Computed values

fcc Al Σ7 (321)[-111] symmetric tilt GB with Pb substituted for Al, GB coverage: 1 Pb/(0.30 nm²), loading: tension along the GB normal, T: 0 K, lateral lattice: fixed, bicrystal: 52 sites, min. width: 4.9 Å, GB spacing: 14 Å; DFT (PBEsol) (remark: not checked against measurements; a rearranged structure's, as its atoms slid first; usually a few % past an instability); ideal tensile strength (the highest normal stress): 7.6 GPa
reaction Ni(CH2CHCH2)(Cp)* → Ni(CH2CCH2)(Cp)* + H* on Si-terminated NiSi2(111) precovered with 7.8 Cl per nm², 1.15 nm² surface supercell; rev-vdW-DF2 (remark: this method missed its lab check on clean surfaces' barriers; the surface itself rearranges; the layer rearranges into a higher form than its reference, and a lower one may exist); activation barrier from the adsorbed reactant: 3.02 eV; energy of the transition state relative to the gas-phase reactant: 2.35 eV
glassy In$_2$O$_3$, In atom (bonded to 5 O at 2.10 to 2.21 Å), pristine, quenched model 7; LAK on r2SCAN geometries (remark: such values missed their lab check, which had only other elements; a learned potential made the glass); quadrupole coupling C_Q of ¹¹⁵In: -150 MHz
Al(Me-amd)Cl* + Cl* formation from Al(Me-amd)Cl$_2$* on the Al/Ru-terminated (110) facet of RuAl, Me-amd: N,N'-dimethylacetamidinate; rev-vdW-DF2; Al-Cl distance in the transition state (breaking bond): 2.62 Å; magnitude of the transition state's imaginary frequency (rigid slab): 79 cm-1; net Bader charge on the adsorbate in the transition state: -0.18 e; zero-point correction to the forward barrier: 0.01 eV
interstitial H in non-crystalline In-Ti oxide of metal ratio In:Ti = 5:1, 155-atom model no. 5; r2SCAN + transition-state theory (remark: a learned potential made the glass; the activation energy is too high, to judge by measurements on In-Ga-Zn oxides); log10 of the defect's diffusivity in cm²/s (charge +1, at 100 °C): -18.5; log10 of the defect's diffusivity in cm²/s (charge +1, at 200 °C): -14.8; log10 of the defect's diffusivity in cm²/s (charge +1, at 300 °C): -12.3; log10 of the defect's diffusivity in cm²/s (charge +1, at 400 °C): -10.6
the reaction Si2H6* → 2 SiH3* on Ni-terminated δ-Ni2Si(100) (axes b < a < c) precovered with 5.7 CO per nm², 1.05 nm² cell; optB88-vdW//rev-vdW-DF2 (remark: the same calculation in rev-vdW-DF2 missed its lab check on clean surfaces' barriers; the layer rearranges into a higher form than its reference, and a lower one may exist); reverse activation barrier from the separately adsorbed products: 1.18 eV; energy of the transition state relative to the gas-phase reactant: -1.08 eV; energy of the transition state less that on the clean surface, both relative to the gas: 0.96 eV
reaction AlH3(N(CH3)3)* → AlH2(N(CH3)3)* + H* on Al/Rh-terminated RhAl(110) precovered with 11.9 F per nm², 1.01 nm² surface supercell; rev-vdW-DF2 (remark: the layer has a lower arrangement that the search missed; the saddle has no imaginary mode on a rigid slab; the surface itself rearranges; counts from the reactant's rearranged layer; may include a further rebuilding of the surface; the saddle is mainly another motion than the bond's breaking); Al-H distance in the transition state (breaking bond): 2.14 Å; net Bader charge on the adsorbate in the transition state: 1.04 e; zero-point correction to the forward barrier: -0.01 eV
short-circuited TiN(111)/Al$_{0.67}$Sc$_{0.33}$N(0001)/TiN(111) capacitor with a wurtzite film and Ti-terminated electrodes, 8 cation planes thick, ordered alloy with zigzag chains of the rarer cation, rock-salt TiN strained to fit the film, abrupt single-domain model, with Mo in place of the metal of the electrode's first plane at its top interface; TASK on r2SCAN+rVV10 geometries (remark: not checked against measurements; the electrode is strained by up to 5.6%; an electrode reconstructed); difference between the polarities in the two interfaces' mean electron barrier (polarized up minus down): -0.13 eV
α-quartz GeO$_2$, Mg-for-Ge substitution, spin magnetic moments of 1 and 0 μB in charge states +1 and 0, respectively; r2SCAN meta-GGA (remark: it has rearranged away from the named sites; the same atoms are lower as another defect; such values missed their lab check); emission width at 0 K (electron capture at charge +1): 0.48 eV
gas-phase formation of W(NH$_2$)$_2$Br$_3$ and HBr from W(NH$_2$)Br$_4$ and NH$_3$ by protonolysis; r2SCAN-D4//ωB97X-D3(BJ) (remark: the same calculation in ωB97M-V missed its lab check on transition metals' reaction enthalpies; strong spin-orbit coupling is left out); reaction enthalpy at 298 K: 19.3 kJ/mol
amorphous In-Ga oxide (In:Ga = 3:1), Ga atom (with a share of the trapped electrons; neighbours O at 1.84, 1.85 and 2.01 Å; nearest metal In at 2.68 Å; 1.64 Å from the defect) at an O vacancy (charge 0; the missing O was bonded to 2 In and 1 Ga; nearest metals In at 1.6 Å, Ga at 1.6 Å, In at 2.3 Å, In at 3.2 Å and Ga at 3.5 Å); r2SCAN meta-GGA (remark: such values missed their lab check; a learned potential made the glass); quadrupole coupling C_Q of ⁷¹Ga: 28.3 MHz; field-gradient asymmetry η: 0.28
pristine monoclinic HfO$_2$(-111), surface Hf atom (bonded to 6 O, and to F of the adsorbate; 1.4 Å below the adsorbate-free surface's top heavy atom) beside intact adsorbed XeF2, adsorbed at a surface density of 0.76 × 10¹⁴ per cm²; HSE06 ΔSCF on r2SCAN+rVV10 geometries (remark: its lab check passed, but had no case like this; at best metastable, as a reacted form is lower; less sure for a transition metal in a compound); core-level Hf 4f7/2 binding-energy shift (relative to the substrate's own line): 0.20 eV
dimerized diamond(100)-(2×1) surface with a full monolayer of H, one per dimer atom, etch step (*C)2CH2 + H(g) → (*C)CH3 + *C• (H• breaking the C-C back bond; once the site has reacted with 1 H2), surface unit cell of 1.01 nm²; r2SCAN+rVV10; length of the new C-H bond in the product: 1.09 Å
hydroxylated monoclinic ZrO2(-111), with 4.5 bridging OH per nm², surface O atom (bonded to H and Zr; accepting an H bond from N; 0.4 Å above the adsorbate-free surface's top heavy atom) beside intact adsorbed benzotriazole, coverage 0.75 per nm²; HSE06 ΔSCF on r2SCAN+rVV10 geometries (remark: its lab check passed, but had no case like this; at best metastable, as a reacted form is lower; a bond of the surface opens); core-level O 1s binding energy (from the vacuum level of the adsorbate-free surface, calibrated to one measured line): 535.95 eV; core-level O 1s binding-energy shift (relative to the substrate's own line): 1.32 eV
surface reaction Rh(CH$_2$CHCH$_2$)(CO)$_2$* + O* ⟶ Rh(CO)$_2$* + CH$_2$CH(CH$_2$)O* on the Rh(100) slab; optB88-vdW//rev-vdW-DF2 (remark: this method puts whole depositions too far uphill); reaction energy (each species adsorbed separately): 0.16 eV
O-deficient site (V_O) with added H close to the a-HfO$_2$/a-InGaZn$_4$O$_7$ interface, a-InGaZn$_4$O$_7$ side of interface 1, d = 0.6 Å; HSE06 hybrid DFT (remark: one site in one model; the defect moves or rebonds away from this site; a lower state of another sort isn't counted; a lower structure may be missing; the passivant doesn't stay bonded at the defect; binding against interstitial H probably comes from the glass's unlike sites, not an attraction; a nearby site is lower; includes a wider rearrangement of the stack; its depth differs with its charge; not checked against measurements); binding energy (positive if bound) relative to interstitial H 5.8 Å into the amorphous InGaZn4O7 (Fermi level at mid-gap of amorphous InGaZn4O7): 1.18 eV